DFT results

According to transition-state theory on rev-vdW-DF2//r²SCAN+rVV10, the reaction [C7H18NSi]* + Ru(EtCp)2 → EtCp* + [C7H18NSi]Ru(EtCp)* (Ru(EtCp)2 = bis(ethylcyclopentadienyl)ruthenium) at a full inhibitor layer of (diethylamino)trimethylsilane (bound by SiMe3(NEt2) → SiC7H18N* + ½ H2; 1.9 per nm²) on clean Ru(0001) (1.57 nm² supercell, gas pressure 10 Pa) (remark: not checked against measurements; from a constrained structure, not a true saddle; with estimated vibrations) has a log10 of the rate constant from the adsorbed state in s⁻¹ at 250 °C of -34.8.
According to transition-state theory on optB88-vdW//r²SCAN+rVV10, tetrakis(dimethylamido)hafnium adsorbed on a full inhibitor layer of aniline (bound by aniline → C6H6N* + ½ H2; 3.7 per nm²) on clean Cu(110) (slab cell with a surface area of 1.08 nm²) (remark: not checked against measurements; with estimated vibrations) has an Arrhenius desorption activation energy of the intact molecule at 250 °C of 0.90 eV, a log10 of the rate coefficient for molecular desorption in s⁻¹ at 150 °C of 8.3, a log10 of the rate coefficient for molecular desorption in s⁻¹ at 250 °C of 10.4 and a log10 of the rate coefficient for molecular desorption in s⁻¹ at 350 °C of 11.8.
According to transition-state theory on HSE06-D3(BJ)//r²SCAN+rVV10, MoO2Cl2 adsorbed on a full inhibitor layer of (dimethylamino)trimethylsilane (bound by SiMe3(NMe2) + H* → SiC3H9* + C2H7N; 2.8 per nm²), less one molecule per cell, on hydroxylated wurtzite ZnO(0001) (5.6 bridging OH/nm²) (slab cell with a surface area of 1.44 nm²) (remark: not checked against measurements; the polar slab has an unscreened field; with estimated vibrations) has an Arrhenius desorption activation energy of the intact molecule at 400 °C of 2.48 eV, a log10 of the rate coefficient for molecular desorption in s⁻¹ at 250 °C of -5.3, a log10 of the rate coefficient for molecular desorption in s⁻¹ at 400 °C of 0.0 and a log10 of the rate coefficient for molecular desorption in s⁻¹ at 550 °C of 3.4.
At the rev-vdW-DF2//r²SCAN+rVV10 level, the reaction HfCp(NMe2)3 → Hf(C5H5)(NMe2)2* + NMe2* (HfCp(NMe2)3 = (cyclopentadienyl)tris(dimethylamido)hafnium) at a full inhibitor layer of butanethiol (bound by BuSH → C4H9S* + ½ H2; 6.1 per nm²) on bare W(110) (1.48 nm² cell) (remark: not checked against measurements; from a constrained structure, not a true saddle) shows a ΔE‡ relative to the separated reactants of 9.29 eV, an energy barrier with respect to the adsorbed state of 9.76 eV and a ΔE_TS, inhibited minus uninhibited surface, each at its best site of 11.67 eV.
According to r²SCAN+rVV10, MoCl5 adsorbed on a full inhibitor layer of (dimethylamino)dimethyl(octyl)silane (bound by SiMe2(nOct)(NMe2) → SiC12H28N* + ½ H2; 2.6 per nm²), less one molecule per cell, on clean Mo(110) (slab cell with a surface area of 1.54 nm²) (remark: the inhibitors move aside, over an unknown barrier) has a minimum distance between molybdenum atoms of the molecule and surface molybdenum atoms of 2.57 Å, a Mo height of the precursor above the pristine layer's top heavy atom of -6.9 Å and a net QTAIM (Bader) charge of the adsorbed species of -2.38 e.
According to HSE06-D3(BJ)//r²SCAN+rVV10, H2 adsorbed on a full inhibitor layer of acetic acid (bound by AcOH + OH* → C2H3O2* + H2O; 3.4 per nm²) on a-WO₃ surface (4.1 OH nm⁻²) representing the native oxide of tungsten (slab cell with a surface area of 1.46 nm²) (remark: r2SCAN+rVV10 missed its lab check on layers' densities and losses; one patch of a glass that a learned potential made; the reference surface relaxed to a lower form) has a molecular adsorption energy (negative if bound) of -0.12 eV.
At the transition-state theory on ωB97M-V//r²SCAN+rVV10 level, tetrakis(dimethylamido)hafnium adsorbed on a full inhibitor layer of octylphosphonic acid (bound by OctPO3H2 + OH* → PC8H17O3* + H* + H2O; 5.0 per nm²), less one molecule per cell, on amorphous HfO₂ with 6.7×10¹⁴ OH/cm² (slab cell with a surface area of 1.19 nm²) (remark: not checked against measurements; one patch of a glass that a learned potential made; the reference layer relaxed to a lower form; with estimated vibrations) shows a log10 of the rate coefficient for molecular desorption in s⁻¹ at 150 °C of 10.6 and a log10 of the rate coefficient for molecular desorption in s⁻¹ at 250 °C of 12.2.
At the optB88-vdW//r²SCAN+rVV10 level, the reaction [C4H7O]* + MoCl5 → Cl* + [C4H7O]MoCl4* at a full inhibitor layer of butanal (bound by butanal → C4H7O* + ½ H2; 6.1 per nm²), less one molecule per cell, on clean Co(0001) (slab cell with a surface area of 1.47 nm²) (remark: not checked against measurements; the reference layer relaxed to a lower form; the top may be a constrained point on the way into the layer) shows a ΔE‡ relative to the separated reactants of -0.24 eV.
At the transition-state theory on r²SCAN+rVV10 level, tricarbonyl(trimethylenemethane)ruthenium adsorbed on a full inhibitor layer of (dimethylamino)dimethyl(octyl)silane (bound by SiMe2(nOct)(NMe2) + H* → SiC10H23* + C2H7N; 2.8 per nm²), less one molecule per cell, on amorphous SiO₂ with 4.1×10¹⁴ OH/cm² (slab cell with a surface area of 1.45 nm²) (remark: not checked against measurements; one patch of a glass that a learned potential made; the reference layer relaxed to a lower form; the slab has a lower form; with estimated vibrations) shows an Arrhenius desorption activation energy of the intact molecule at 250 °C of 0.59 eV, a log10 of the prefactor of molecular desorption in s⁻¹ at 250 °C of 17.6, a log10 of the rate coefficient for molecular desorption in s⁻¹ at 150 °C of 10.5, a log10 of the rate coefficient for molecular desorption in s⁻¹ at 250 °C of 11.8 and a log10 of the rate coefficient for molecular desorption in s⁻¹ at 350 °C of 12.7.
According to transition-state theory on optB88-vdW//r²SCAN+rVV10, the reaction MoCl5 → MoCl4* + Cl* at a full inhibitor layer of benzoic acid (bound by PhCOOH → C7H5O2* + ½ H2; 5.6 per nm²), less one molecule per cell, on bare TiN(100) (1.78 nm² cell, gas at 10 Pa) (remark: not checked against measurements; each molecule is taken to wait as the bound ion; from a constrained structure, not a true saddle; the adsorbed precursor is ionized, so this holds only at about one per cell; the top may be a constrained point on the way into the layer; with estimated vibrations) has an Arrhenius activation energy of the surface reaction starting from the adsorbed state at 400 °C of 3.32 eV and a log10 of the rate constant from the adsorbed state in s⁻¹ at 400 °C of -13.7.
At the transition-state theory on optB88-vdW//r²SCAN+rVV10 level, the reaction [C4H11O3P]* + Ru(tmm)(CO)3 → [C4H11O3P]Ru(tmm)(CO)2* + CO (Ru(tmm)(CO)3 = tricarbonyl(trimethylenemethane)ruthenium) at a full inhibitor layer of butylphosphonic acid (bound by BuPO3H2 + OH* → PC4H10O3* + H2O; 3.8 per nm²), less one molecule per cell, on disordered RuO₂ on Ru(0001) with an OH density of 3.8 nm⁻² (ruthenium native-oxide model) (1.57 nm² supercell, gas pressure 10 Pa) (remark: not checked against measurements; an unconfirmed saddle; its electronic state is in doubt; one patch of a glass that a learned potential made; the reference layer relaxed to a lower form; the separated products may be too high; with estimated vibrations) shows a log₁₀ of the net reaction rate per surface site (s⁻¹) at 150 °C, side reactions ignored of -13.1, a log₁₀ of the net reaction rate per surface site (s⁻¹) at 250 °C, side reactions ignored of -10.8 and a log₁₀ of the net reaction rate per surface site (s⁻¹) at 350 °C, side reactions ignored of -9.2.
According to transition-state theory on r²SCAN+rVV10, the reaction [C6H5N]H* + MoO2(acac)2 → [C6H5N]MoO2(acac)* + Hacac (MoO2(acac)2 = bis(acetylacetonato)dioxomolybdenum) at a full inhibitor layer of aniline (bound by aniline + OH* → C6H6N* + H2O; 4.5 per nm²) on amorphous Al₂O₃ with 7.2×10¹⁴ OH/cm² (1.11 nm² supercell, gas pressure 10 Pa) (remark: not checked against measurements; from a constrained structure, not a true saddle; one patch of a glass that a learned potential made; the slab has a lower form; with estimated vibrations) has a log10 of the probability of reaction per gas-surface collision at 250 °C of -46.4.
According to optB88-vdW//r²SCAN+rVV10, the reaction N-H* + MoCl5 → N-MoCl4* + HCl on NH₂/H-terminated Si(100)-(2×1) (one of each per dimer, all NH₂ on the same side of the dimer row) (slab cell with a surface area of 1.18 nm²) (remark: r2SCAN+rVV10 missed its lab check on barriers; a higher saddle may lie on the way; the saddle covers only part of the step; the saddle may be that of another motion) has a ΔE‡ relative to the separated reactants of -1.27 eV.
According to r²SCAN+rVV10, the reaction [C5H4N]H* + Hf(NMe2)4 → [C5H4N]Hf(NMe2)3* + HNMe2 (Hf(NMe2)4 = tetrakis(dimethylamido)hafnium) at a full inhibitor layer of pyridine (bound by pyridine → C5H4N* + H*; 2.0 per nm²) on Mo native oxide, modeled as a-MoO₃ with 4.1 OH/nm² (slab cell with a surface area of 1.46 nm²) (remark: not checked against measurements; a structure isn't fully relaxed; one patch of a glass that a learned potential made) has a ΔE_r for forming the adsorbed products from the non-interacting reactants of -2.18 eV and a net reaction energy with reactants and products at infinite separation of -1.46 eV.
According to ωB97M-V//r²SCAN+rVV10, the reaction N-H* + Ir(MeCp)(chd) → N-Ir(MeCp)(chd·H)* (Ir(MeCp)(chd) = (1,3-cyclohexadiene)(methylcyclopentadienyl)iridium) on amorphous Si₃N₄, surface groups: 4.3 NH₂/nm² + 4.3 NH/nm² (slab cell with a surface area of 1.16 nm²) (remark: r2SCAN+rVV10 missed its lab check on barriers; its edge-sharing tetrahedra may be unusually reactive; one patch of a glass that a learned potential made; the saddle may be that of another motion; the slab has a lower form) has an energy barrier with respect to the adsorbed state of 2.28 eV and a ΔE‡ relative to the separated reactants of 1.21 eV.
According to transition-state theory on r²SCAN+rVV10, the reaction O-H* + MoO2Cl2 → O-MoO2Cl* + HCl at a full inhibitor layer of butylphosphonic acid (bound by BuPO3H2 → PC4H10O3* + H*; 2.8 per nm²), less one molecule per cell, on wurtzite CoO(0001) with 5.7 bridging OH per nm² (a model of cobalt's native oxide) (1.40 nm² cell, gas at 10 Pa) (remark: not checked against measurements; with estimated vibrations) has an Arrhenius activation energy of the surface reaction starting from the adsorbed state at 400 °C of 0.75 eV, a log10 of the attempt frequency for reaction from the adsorbed state in s⁻¹ at 400 °C of 12.4, a log10 of the rate constant from the adsorbed state in s⁻¹ at 400 °C of 6.8, a lg(k_rev/s⁻¹), T = 400 °C of 11.5 and a log10 of the probability of reaction per gas-surface collision at 400 °C of 0.0.